With ωB97M-V/SMD//B3LYP-D4, we obtain for the intermediate in the aqueous oxidation of the Si-Si bond of Si(SiH3)2F-SiH3 (a cluster model of silicon) by H2O2 with HF (3 further explicit waters, etchant at 1 mol/L, its parts already together, multistep oxidation; at this point: adduct) a WBI of the Si–Si bond to the leaving group of 0.95, an IAO partial charge of the central Si of 0.55 e, a net atomic charge of the leaving Si from IAO population analysis of 0.36 e and a Wiberg index of the Si–O bond just formed of 0.29.
Calculations on the second transition state in the aqueous cleavage of the Si-Si bond of Si(OH)3-SiH2BH3⁻ (a cluster model of boron-doped silicon) by water (3 further explicit waters, in pure water, associative path; at this point: Si-Si breaks and H transfer) with ωB97M-V/SMD//B3LYP-D4 yield a WBI of the Si–Si bond to the leaving group of 0.26, an IAO partial charge of the central Si of 1.84 e and a net atomic charge of the leaving Si from IAO population analysis of -0.27 e.
With ωB97M-V/SMD//B3LYP-D4, we obtain for the solvated intermediate in oxidation of the Si-Si bond of cluster Si(SiH3)2F-SiH3 (Si model) by ClO⁻ in aqueous solution (3 further explicit waters, etchant at 1 mol/L, multistep oxidation; at this point: adduct) a WBI of the Si–Si bond to the leaving group of 0.93, an IAO partial charge of the central Si of 0.58 e, a net atomic charge of the leaving Si from IAO population analysis of 0.36 e and a Wiberg index of the Si–O bond just formed of 0.39.
With ωB97M-V/SMD//B3LYP-D4, we obtain for the second transition state in the aqueous cleavage of the Si-Si bond of Si(SiH3)2F-SiH3 (a cluster model of silicon) by water (helped by H3PO4) (3 further explicit waters, etchant at 1 mol/L, associative path; at this point: Si-Si breaks) a WBI of the Si–Si bond to the leaving group of 0.09, an IAO partial charge of the central Si of 1.07 e and a net atomic charge of the leaving Si from IAO population analysis of -0.28 e.
With ωB97M-V/SMD//B3LYP-D4, we obtain for the first transition state in the aqueous oxidation of the Si-Si bond of Si(OH)3-SiH2F (a cluster model of silicon) by peracetic acid (3 further explicit waters, etchant at 1 mol/L, multistep oxidation; at this point: Si-O forms and H transfer) a WBI of the Si–Si bond to the leaving group of 0.86, an IAO partial charge of the central Si of 1.52 e and a net atomic charge of the leaving Si from IAO population analysis of 0.79 e.
Calculations on the second transition state in the aqueous cleavage of the Si-Si bond of SiH2F-SiH3 (a cluster model of silicon) by OH⁻ with N(CH3)4⁺ (3 further explicit waters, etchant at 1 mol/L, its parts already together, associative path; at this point: Si-Si breaks and H transfer) with ωB97M-V/SMD//B3LYP-D4 yield a WBI of the Si–Si bond to the leaving group of 0.16, an IAO partial charge of the central Si of 1.40 e and a net atomic charge of the leaving Si from IAO population analysis of -0.28 e.
Calculations on the intermediate in the aqueous cleavage of the Si-Si bond of SiHF-Si on an edge of a ten-atom cage cut from silicon and capped with H, as on a (100) face (a cluster model of silicon) by HF with H3O⁺ (3 further explicit waters, etchant at 1 mol/L, its parts already together, associative path; at this point: adduct) with ωB97M-V/SMD//B3LYP-D4 yield a WBI of the Si–Si bond to the leaving group of 0.95, an IAO partial charge of the central Si of 0.78 e and a net atomic charge of the leaving Si from IAO population analysis of 0.00 e.
With ωB97M-V/SMD//B3LYP-D4, we obtain for the second transition state in the aqueous cleavage of the Si-Si bond of SiH(NH2)2-SiH3 (a cluster model of silicon-rich nitride) by F⁻ (3 further explicit waters, etchant at 1 mol/L, associative path; at this point: Si-Si breaks) a WBI of the Si–Si bond to the leaving group of 0.24, an IAO partial charge of the central Si of 1.56 e and a net atomic charge of the leaving Si from IAO population analysis of -0.25 e.
Calculations on the second transition state in the aqueous cleavage of the Si-Si bond of SiH3-SiH3 (a cluster model of silicon) by HF (2 further explicit waters, etchant at 1 mol/L, associative path; at this point: Si-Si breaks and H transfer) with ωB97M-V/SMD//B3LYP-D4 yield a WBI of the Si–Si bond to the leaving group of 0.63, an IAO partial charge of the central Si of 0.81 e and a net atomic charge of the leaving Si from IAO population analysis of 0.01 e.
Calculations on the first intermediate in the aqueous oxidation of the Si-Si bond of Si(OH)3-SiH2CH3 (a cluster model of carbon-doped silicon) by peracetic acid (3 further explicit waters, etchant at 1 mol/L, multistep oxidation; at this point: adduct) with ωB97M-V/SMD//B3LYP-D4 yield a WBI of the Si–Si bond to the leaving group of 0.82, an IAO partial charge of the central Si of 1.50 e and a net atomic charge of the leaving Si from IAO population analysis of 0.52 e.
With ωB97M-V/SMD//B3LYP-D4, we obtain for Si(OH)3–Si(SiH3)2GeH3 in aqueous solution (before the bond indicated by the dash is attacked) a WBI of the Si–Si bond to the leaving group of 0.88, an IAO partial charge of the central Si of 1.59 e, a net atomic charge of the leaving Si from IAO population analysis of -0.25 e, an energy of the highest occupied molecular orbital of -9.617 eV and an energy of the lowest unoccupied molecular orbital (which may be diffuse) of 0.720 eV.
Calculations on the first intermediate in the aqueous cleavage of the Si-Si bond of Si(OH)3-Si(GeH3)3 (a cluster model of SiGe) by HF2⁻ (3 further explicit waters, etchant at 1 mol/L, associative path; at this point: adduct) with ωB97M-V/SMD//B3LYP-D4 yield a WBI of the Si–Si bond to the leaving group of 0.82, an IAO partial charge of the central Si of 1.61 e, a net atomic charge of the leaving Si from IAO population analysis of -0.15 e and a Wiberg index of the Si–F bond just formed of 0.45.
With ωB97M-V/SMD//B3LYP-D4, we obtain for the first transition state in the aqueous cleavage of the Si-Si bond of SiF3-SiH2CH3 (a cluster model of carbon-doped silicon) by HF (3 further explicit waters, etchant at 1 mol/L, associative path; at this point: Si-F forms and H transfer) a WBI of the Si–Si bond to the leaving group of 0.92, an IAO partial charge of the central Si of 1.64 e, a net atomic charge of the leaving Si from IAO population analysis of 0.60 e and a Si-F WBO (bond being formed) of 0.14.
Calculations on the second intermediate of Si–Si bond scission in Si(SiH3)3–SiH3 (Si cluster model) by aqueous NH2O⁻ (3 further explicit waters, etchant at 1 mol/L, associative path; at this point: with the bond broken and a new group on the center) with ωB97M-V/SMD//B3LYP-D4 yield a WBI of the Si–Si bond to the leaving group of 0.04, an IAO partial charge of the central Si of 0.45 e, a net atomic charge of the leaving Si from IAO population analysis of -0.24 e and a Wiberg index of the Si–O bond just formed of 0.65.